Simulation summary

At the HSE06 level, Si substituting for Ga (site 2 of 2) in Ga3Al5P8 (space group Amm2) (1 in 6) (remark: doubtful) shows a substitution energy of 1.70 eV.

At the HSE06 level, silver replacing zinc in SrZn2P2 (space group No. 139) (sublattice concentration 1/10) (remark: doubtful: it includes the strain energy of another functional's geometry) shows a substitution energy of 1.12 eV.

At the r2SCAN level, tellurium replacing iron in rhombohedral bismuth ferrite (space group No. 161) (sublattice concentration 1/8) shows a substitution energy of 4.08 eV.

According to r2SCAN-L, scandium replacing hafnium in SrHfPt (space group No. 129) (sublattice concentration 1/8) (remark: doubtful: it includes the strain energy of another functional's geometry) has a substitution energy of -0.27 eV.